We ran HSE06 ΔSCF on r2SCAN geometries on F on O's site next to Ta on Hf's site in HfZrO4 (Pc) (polar orthorhombic phase, Hf and Zr in alternate (001) planes, charge -2, on the O site with 2 Hf at 2.13 to 2.25 Å and 2 Zr at 2.13 to 2.26 Å, atom: F with 2 Zr at 2.15 to 2.35 Å, 1 Hf at 2.18 Å and 6 O at 2.46 to 2.78 Å, part of the defect) (remark: such values missed their lab check, which had only other elements) and found that its core-level F 1s binding-energy shift (relative to F on O's site at charge +1) is -0.70 eV.
We ran RPBE ΔSCF on r2SCAN+rVV10 geometries on an F atom (in ClF; bonded to Cl) of reacted ClF3 (split into ClF2 (on Ru) and F (on Ru)) on Ru(0001) slab with H adatoms in threefold fcc sites at full monolayer coverage (at a coverage of 0.99/nm²) (remark: not checked against measurements; other products may be lower) and found that its core-level F 1s binding-energy shift (relative to F bonded to Cl in gaseous ClF3, a mean over 3 such atoms, after adding the adsorbate-free surface's work function) is -4.95 eV.
When an F atom (bonded to C, and to Zr of the surface; F-C 1.44 Å, F-surface Zr 2.56 Å; one of 2 alike) of intact adsorbed hexafluorobutadiene on clean (-111)-oriented monoclinic ZrO2 surface (at a coverage of 0.75/nm²) is calculated with PBEsol ΔSCF on r2SCAN+rVV10 geometries (remark: not checked against measurements; at best metastable, as a reacted form is lower), the core-level F 1s binding-energy shift (relative to F bonded to C in gaseous C4F6, a mean over 2 such atoms) is -2.51 eV.
We ran HSE06 ΔSCF on r2SCAN+rVV10 geometries on an F atom (bonded to C; 2.2 Å above the adsorbate-free surface's top heavy atom; one of 3 alike) of intact adsorbed hexafluoroacetylacetone (enol) on β-Si3N4(0001) slab terminated by 6.0 NH2 and 6.0 NH per square nanometer of surface (at a coverage of 0.67/nm²) (remark: not checked against measurements; at best metastable, as a reacted form is lower) and found that its core-level F 1s binding-energy shift (relative to F bonded to C in gaseous Hhfac, F-C 1.35 Å) is -3.21 eV.
When an F atom (in C5HF6O2, which has no bond to the surface; bonded to C; one of 6 alike) of reacted hexafluoroacetylacetone (enol) (split into C5HF6O2 (with no bond to the surface) and H (on O)) on hydroxylated α-Al2O3(0001), with 15.3 bridging OH per nm² (coverage 0.73 per nm²) is calculated with r2SCAN ΔSCF on r2SCAN+rVV10 geometries (remark: not checked against measurements; other products may be lower), the core-level F 1s binding-energy shift (relative to F bonded to C in gaseous Hhfac, a mean over 6 such atoms) is -1.97 eV, the initial-state part of the F 1s shift (relative to F bonded to C in gaseous Hhfac, a mean over 6 such atoms) is -1.31 eV and the final-state (screening) part of the F 1s shift (relative to F bonded to C in gaseous Hhfac, a mean over 6 such atoms) is -0.66 eV.
We ran HSE06 ΔSCF on r2SCAN geometries on a F-for-N substitution next to a S-for-N substitution in wurtzite GaN (charge +1, atom: F with 3 Ga at 1.92 to 2.41 Å, part of the defect) (remark: such values missed their lab check, which had only other elements) and found that its core-level F 1s binding-energy shift (relative to F on N's site at charge +2) is -1.45 eV.
We ran HSE06 ΔSCF on r2SCAN+rVV10 geometries on an F atom (bonded to Si of the surface; F-surface Si 1.60 Å) of reacted F2 (split into 2 × F (on Si)) on Si(111), with one Cl on each top Si atom (coverage 0.87 per nm²) (remark: not checked against measurements; other products may be lower) and found that its core-level F 1s binding-energy shift (relative to F bonded to F in gaseous F2) is -6.35 eV.
We ran HSE06 ΔSCF on r2SCAN+rVV10 geometries on an F atom (bonded to C, and to Hf of the surface) of intact adsorbed CH2F2 on hydroxylated (-111) surface of monoclinic HfO2 with 2.3 terminal and 2.3 bridging OH groups per nm² (at a coverage of 0.76/nm²) (remark: not checked against measurements) and found that its core-level F 1s binding-energy shift (relative to F bonded to C in gaseous CH2F2) is -0.72 eV.
We ran PBEsol ΔSCF on r2SCAN geometries on an Al-for-Ge substitution next to a F-for-O substitution in rutile GeO2 (charge 0, atom: F with 1 Al at 1.94 Å, 2 Ge at 2.01 to 2.08 Å and 1 O at 2.40 Å, part of the defect) (remark: such values missed their lab check, which had only other elements) and found that its core-level F 1s binding-energy shift (relative to F on O's site at charge +1) is -0.34 eV.
When an F atom (bonded to S; F-S 1.56 Å; one of 2 alike) of gaseous sulfur tetrafluoride (SF4) (isolated-molecule calculation) is calculated with all-electron r2SCAN ΔSCF on r2SCAN+rVV10 geometries, the core-level F 1s binding-energy shift (relative to F bonded to H in gaseous HF) is 0.78 eV.
When an F atom (in C4F5; bonded to C, and to Ti of the surface) of reacted hexafluorobutadiene (split into C4F5 (on Ti) and F (on Ti)) on clean TiN(100) (at a coverage of 0.86/nm²) is calculated with PBEsol ΔSCF on r2SCAN+rVV10 geometries (remark: not checked against measurements; other products may be lower), the core-level F 1s binding-energy shift (relative to F bonded to C in gaseous C4F6, F-C 1.35 Å, after adding the adsorbate-free surface's work function) is -3.43 eV.
When a F-for-C substitution next to a Si-on-C antisite in 4H-SiC (P63mc, #186) (4H polytype, charge +3, on the C site with 4 Si at 1.89 Å, atom: F with 2 Si at 1.81 to 1.99 Å, part of the defect) is calculated with PBEsol ΔSCF on r2SCAN geometries (remark: such values missed their lab check, which had only other elements), the core-level F 1s binding-energy shift (relative to F on C's site at charge +1) is 0.99 eV.
We ran PBEsol ΔSCF on r2SCAN+rVV10 geometries on an F atom (in C4F5; bonded to C; F-C 1.36 Å; one of 4 alike) of reacted hexafluorobutadiene (split into C5H3F5 (with CH3 from the slab, with no bond to the surface) and F (on Si)) on am-SiO2 with a surface concentration of 4.1 Si-CH3 moieties per nm² (at a coverage of 0.69/nm²) (remark: not checked against measurements; one small patch, and a learned potential made the glass; other products may be lower) and found that its core-level F 1s binding-energy shift (relative to F bonded to C in gaseous C4F6, F-C 1.31 Å) is -2.62 eV.
We ran HSE06 ΔSCF on r2SCAN geometries on a F-for-O substitution next to an O monovacancy in bixbyite Sc2O3 (charge -3, atom: F with 4 Sc at 2.15 to 2.53 Å and 5 O at 2.69 to 2.78 Å, part of the defect) (remark: such values missed their lab check, which had only other elements) and found that its core-level F 1s binding-energy shift (relative to F on O's site at charge +1) is -1.58 eV.
When an F atom (bonded to C; one of 6 alike) of intact adsorbed hexafluoroacetylacetone (enol) on bare Cu(100) slab (at a coverage of 0.99/nm²) is calculated with RPBE ΔSCF on r2SCAN+rVV10 geometries (remark: not checked against measurements), the core-level F 1s binding-energy shift (relative to F bonded to C in gaseous Hhfac, a mean over 6 such atoms, after adding the adsorbate-free surface's work function) is -2.70 eV.
When an F atom (bonded to Mo; F-Mo 1.83 Å; one of 2 alike) of intact adsorbed MoF6 on clean anatase-TiO2(101) slab (at a coverage of 0.86/nm²) is calculated with PBEsol ΔSCF on r2SCAN+rVV10 geometries (remark: not checked against measurements; at best metastable, as a reacted form is lower), the core-level F 1s binding-energy shift (relative to F bonded to Mo in gaseous MoF6) is -2.45 eV.
We ran r2SCAN ΔSCF on r2SCAN+rVV10 geometries on an F atom (bonded to C; one of 3 alike) of intact adsorbed CF3COOH on p(2×2) asymmetric-dimer reconstruction of clean Ge(100) (at a coverage of 0.78/nm²) (remark: not checked against measurements) and found that its core-level F 1s binding-energy shift (relative to F bonded to C in gaseous CF3COOH) is -2.21 eV, its initial-state part of the F 1s shift (relative to F bonded to C in gaseous CF3COOH) is -0.64 eV and its final-state (screening) part of the F 1s shift (relative to F bonded to C in gaseous CF3COOH) is -1.57 eV.